CHC(CF₃)O + O → CC(CF₃)O + OH reaction with all species adsorbed on Rh(111) by optB88-vdW//rev-vdW-DF2 (remark: not checked against measurements) -> reaction energy with each species adsorbed separately 0.27 eV
SiMe3(OH) adsorbed on amorphous SiO2 with 4.1 OH per nm², 0.69 intact molecules per nm² by r²SCAN+rVV10 (remark: one small patch, and a learned potential made the glass; the surface is metastable, as it has a lower form) -> adsorption-induced deformation energy of the surface 0.09 eV, adsorbate contribution to the deformation energy 0.03 eV, interaction energy of adsorbate and substrate frozen in their adsorbed geometries -1.25 eV, dispersion component of the adsorption energy from the nonlocal correlation functional -0.35 eV
neutral Ga atom interacting with a neutral I atom in vacuum, lowest electronic state found, head-on collision, vs. center-of-mass energy by scalar-relativistic r²SCAN (remark: not checked against measurements) -> apsis of the collision at 1 eV 1.890 angstrom, apsis of the collision at 3 eV 1.813 angstrom, apsis of the collision at 10 eV 1.643 angstrom, apsis of the collision at 30 eV 1.414 angstrom, apsis of the collision at 100 eV 1.131 angstrom, apsis of the collision at 300 eV 0.894 angstrom
Mo(CO)₆/H(1 ML, fcc)/Co(0001), 1.19 intact molecules per nm² by r²SCAN+rVV10 -> adsorbate net charge from Bader analysis -0.03 e, work function change upon adsorption -0.06 eV, size of the Hirshfeld-partitioned spin moment on the adsorbed species 0.00 μB
gas-phase Mn(CO)₃⁺ production via e⁻ + Mn(CO)₄ → Mn(CO)₃⁺ + CO + 2e⁻ by PBE0-D3(BJ)//ωB97X-D3(BJ) (remark: not checked against measurements; a ground state's spin is unsure) -> 0 K thermochemical threshold energy 7.96 eV
gaseous VS, name: vanadium monosulfide by ωB97X-D3(BJ) -> charge on the V atom from Hirshfeld population analysis (HPA) 0.38 e, charge on the S atom from Hirshfeld population analysis (HPA) -0.38 e, Hirshfeld spin density on V 3.26, Hirshfeld spin density on S -0.26
corundum (Al₂O₃), Nb replacing Al, defect charge of +2 by PBEsol -> Nb-O bond length (3 nearest O atoms) 1.89 angstrom, harmonic niobium–oxygen stretch constant for the 3 closest oxygen atoms 17.9 eV/Å², d(Nb–O) for the 4th–6th nearest O atoms 2.05 angstrom, radial spring constant between niobium and the 4th to 6th closest oxygen atoms 5.8 eV/Å²
Cu(111) (clean surface), NH3 adsorbed on a full inhibitor layer of acetic acid (bound by AcOH → C2H3O2* + ½ H2; 6.7 per nm²), 1.48 nm² surface unit cell by optB88-vdW//r²SCAN+rVV10 (remark: r2SCAN+rVV10 missed its lab check on layers' densities and losses; includes a rearrangement of the surface) -> adsorption energy of the intact molecule, negative when bound -0.36 eV
the gas-phase reaction CoI3 → CoI2 + I by a collision-limit estimate on ωB97M-V//PBE0-D3(BJ) (remark: not checked against measurements; spin-contaminated; a ground state's spin is unsure; spin-orbit coupling is treated only roughly; the program warned about an electronic state) -> upper bound on log10(k∞/s⁻¹) at 200 °C 7.5, upper bound on log10(k∞/s⁻¹) at 300 °C 8.8, upper bound on log10(k∞/s⁻¹) at 400 °C 9.8
beta-Si3N4 (P63/m), C on Si's site, charge -2, C relaxed off the site, no free-carrier scattering, 1e20 defects/cm³, averaged over directions by r²SCAN + T-matrix and Boltzmann transport (remark: this method missed its lab check on dopants that give free carriers; the defect's scattering is probably a little low; this method makes the pure crystal's conductivity far too high) -> lattice contribution to thermal conductivity at 300 K including boundary scattering with L_b = 20 nm 18.0 W m-1 K-1, lattice contribution to thermal conductivity at 300 K including boundary scattering with L_b = 100 nm 36.7 W m-1 K-1, lattice contribution to thermal conductivity at 300 K including boundary scattering with L_b = 1000 nm 72.0 W m-1 K-1
amorphous Rh20Si80, melt-quenched by PBEsol (remark: a learned potential made the glass) -> DOS at the Fermi level 0.29 states/(eV atom)
gaseous AsCl3⁻, doublet, anion of: arsenic trichloride by ωB97X-D3(BJ) -> zero-point energy E_ZP 0.071 eV
germanium (100) surface in the 2×1 reconstruction with one hydrogen atom at each end of every dimer, etch step (*Ge)2(*GeH)GeH + HCl(g) → (*Ge)(*GeH)GeHCl + *GeH (HCl breaking the Ge-Ge back bond), 1.28 nm² supercell by transition-state theory on HSE06-D3(BJ)//r²SCAN+rVV10 (remark: r2SCAN+rVV10 missed its lab check on barriers; a lower path may exist) -> log₁₀[r(1 Torr, 25 °C)/s⁻¹] for reaction from the gas phase (r per free site) -17.2, log₁₀[r(1 Torr, 250 °C)/s⁻¹] for reaction from the gas phase (r per free site) -8.4, log₁₀[r(1 Torr, 600 °C)/s⁻¹] for reaction from the gas phase (r per free site) -3.6, decadic logarithm of the barrier-crossing rate constant in s⁻¹ from the adsorbed state at 25 °C -11.9, decadic logarithm of the barrier-crossing rate constant in s⁻¹ from the adsorbed state at 250 °C -1.6
amorphous oxide of In and Zn in the atomic ratio 2:1, O atom (bonded to 3 In and 1 Zn at 2.03 to 2.24 Å), sample 2, generated by quenching, no defect introduced by r²SCAN (remark: such values missed their lab check; a learned potential made the glass) -> ¹⁷O quadrupole coupling C_Q (eQV_zz/h) -1.88 MHz, quadrupolar asymmetry 0.76
bare W(110), reaction MoCl5 → MoCl4* + Cl* at a full inhibitor layer of 1,2-ethanedithiol (bound by ethanedithiol → C2H4* + 2 S* + H2; 2.0 per nm²), 1.48 nm² cell by optB88-vdW//r²SCAN+rVV10 (remark: not checked against measurements; the inhibitors move aside, over an unknown barrier) -> energy change of reaction from isolated reactants to adsorbed products -2.46 eV
amorphous In-Ga-Zn-O (In:Ga:Zn = 3:2:1), Ga atom (bonded to 4 O; 3.80 Å from the defect) at an O vacancy holding two H (charge 0; as two H on metals; the missing O was bonded to 2 In, 1 Ga and 1 Zn; nearest metals Zn at 1.9 Å, Ga at 2.1 Å, In at 2.5 Å, In at 3.1 Å and In at 3.6 Å) by r²SCAN (remark: not checked against measurements; a learned potential made the glass; with the core hole its sign may differ) -> initial-state ΔBE(Ga 1s) vs. the Ga mean in the defect-free film 0.45 eV, initial-state gallium 1s core-electron binding energy minus that of the same atom without the defect 0.10 eV
gas-phase ion-pair formation e⁻ + MeCHO → CH2CHO⁺ (rearranged) + H⁻ + e⁻, parent molecule: acetaldehyde by ωB97M-V//ωB97X-D3(BJ) (remark: not checked against measurements) -> 0 K thermochemical threshold energy 12.31 eV
atomic C adsorbed on Sc/Si-terminated ScSi(010) (axes c < a < b) by rev-vdW-DF2 -> d(C_ads–Si_surf), shortest 1.89 angstrom, d(C_ads–Sc_surf), shortest 2.09 angstrom
bare (110) surface of rutile TiO₂, etch step PF3(g) → F (on 1 Ti) + PF2 (on 1 O and 1 Ti) (PF3 breaking its P-F bond), surface unit cell of 1.15 nm² by ωB97M-V//r²SCAN+rVV10 (remark: not checked against measurements; sensitive to the slab's thickness) -> reactant adsorption energy before reaction (negative means binding) -0.68 eV, reaction energy from the separated reactants to the product -1.77 eV
bare Ru(0001), tetrakis(dimethylamido)hafnium adsorbed on a full inhibitor layer of ethanol (bound by EtOH → C2H5O* + ½ H2; 5.7 per nm²), less one molecule per cell,, 1.57 nm² cell by transition-state theory on optB88-vdW//r²SCAN+rVV10 (remark: not checked against measurements; the inhibitors move aside, over an unknown barrier; with estimated vibrations) -> log10 of the rate coefficient for molecular desorption in s⁻¹ at 150 °C 12.6
rock salt ZnO with Be on 16.7% of the cation sites, stress-free, one quasi-random Zn40Be8O48 cell by r²SCAN+rVV10 (remark: the same calculation in HSE06 missed its lab check) -> calculated band-gap energy (counting any defect levels) 1.95 eV
clean AlN(101̄0) surface, C atom (bonded to 3 H and O) of intact adsorbed MeOH, adsorbed at an areal density of 1.08/nm² by PBEsol ΔSCF on r²SCAN+rVV10 geometries (remark: its lab check passed, but had no case like this; at best metastable, as a reacted form is lower) -> C 1s XPS binding energy referred to the vacuum level of the surface before adsorption and calibrated to a single measured peak 292.13 eV
tetragonal rutile SnO₂, N replacing O, charge +2, spin 1/2, about C1 symmetry, nucleus: Sn with 5 O at 2.02 to 2.06 Å and 1 N at 2.25 Å, 2.25 Å from the atom with the most spin by HSE06 (remark: this charge is never the stable one; the isotropic part lacks core polarization) -> isotropic ¹¹⁹Sn hyperfine coupling constant A_iso 177 MHz, anisotropic part (A∥ − a)/2 of the ¹¹⁹Sn hyperfine interaction 5.15 MHz
PdIn (Pm-3m) by RPBE + Boltzmann transport (remark: the same calculation in r2SCAN missed its lab check) -> carrier mean free path of the electrons at 295 K, as the ρλ product over the electron-phonon resistivity 4.82 nm, λ_e (current-weighted, T = 295 K) 5.18 nm
amorphous silicon oxycarbide with 9% C and no H (modelled as Si42C10O64), one Kr atom by r²SCAN on r²SCAN+rVV10 geometries (remark: not checked against measurements; the glass is a bond-switching model) -> energy barrier for permeation from the gas phase to the highest saddle point on the most favourable path through the glass, median across 5 simulation cells 1.63 eV, median percolation barrier for diffusion through 5 glass cells, each measured from its deepest site 1.73 eV
ZrN (Fm-3m), W migration by the vacancy mechanism, on Zr's site, paired with a vacancy of Zr by RPBE on r²SCAN geometries (remark: not checked against measurements; activation energies built on it missed their lab check) -> barrier to long-range 3D migration 3.66 eV, E_saddle,max (solute hops) − E_min (solute–vacancy pair) 3.66 eV
PtSi(011) surface reaction SiI₃OC(CH₃)(CHC(CH₃)(O)) → SiI₂OC(CH₃)(CHC(CH₃)(O)) + I (all species adsorbed, Si termination, axes b < a < c) by optB88-vdW//rev-vdW-DF2 (remark: the same calculation in rev-vdW-DF2 missed its lab check; the barrier may be too low, as DFT didn't follow the whole path) -> E_a,app (from the gas-phase reactant) -2.83 eV
amorphous Al2O3 between TiN(001) electrodes with 5.2 more O per nm², Al atom (bonded to 1 H at 1.68 Å and 3 O at 1.74 to 1.80 Å; bonded to the added H; 2.8 Å into the amorphous Al2O3 from the electrode's outer plane) at H on O's site (1.8 Å into the amorphous Al2O3 from the electrode's outer plane) in a stack by LAK ΔSCF on r²SCAN geometries (remark: atoms' shifts narrowly missed their lab check; one small model of the interface; the stack has a lower, rebuilt form; the oxide's binding energies are probably too high) -> Al 2p core-level binding energy referenced to E_F and calibrated against one experimental peak 74.34 eV
A-type La₂O₃, Hf replacing La, μ_i = μ_i(pure element) for every species by rev-vdW-DF2 with HSE06 band edges (remark: not checked against measurements) -> midgap formation energy 0.12 eV, lowest-formation-energy charge state at midgap 1 e
amorphous In-Ga-Zn-O (In:Ga:Zn = 1:1:2), Zn atom (neighbours O at 1.90, 1.98, 1.98 and 1.99 Å; nearest metal In at 3.01 Å; 2.33 Å from the defect) at interstitial H (charge +1; as a hydroxyl; nearest metals Zn at 2.3 Å, In at 2.6 Å, In at 2.8 Å, Ga at 2.8 Å and Zn at 3.3 Å) by HSE06 on r²SCAN geometries (remark: such values missed their lab check; a learned potential made the glass) -> zinc-67 quadrupolar coupling C_Q 12.9 MHz, quadrupolar asymmetry 0.85
4H-SiC, Ni replacing Si, at the h site of Si, total magnetic moment 2 μ_B for q = 0 and 3 μ_B for q = -1 by DD-r²SCAN (remark: from an extrapolated curve; such barriers missed their lab check, and real ones can be far lower) -> classical h⁺ capture barrier (CCD curve crossing, q_initial = -1) 0.51 eV
aqueous-phase scission of the titanium–oxygen bond in TiF₃-OTi(OH)₃ (a molecular model for TiO₂) by HF, with 3 more explicit water molecules and 1 mol dm⁻³ etchant, entering group attaches to the metal first, not the most favourable route found by ωB97M-V/C-PCM//B3LYP-D4 (remark: this method missed its lab check; the metal has fewer neighbors than in many solids, so may react far more easily than its film; the metal may hold too few waters; ωB97M-V's barriers on metals are below measured ones; forms with a further bridge, which can be much lower, were left out) -> ΔG‡ at 25 °C (maximum rise in G from the reactants or any prior minimum) 53.9 kJ mol⁻¹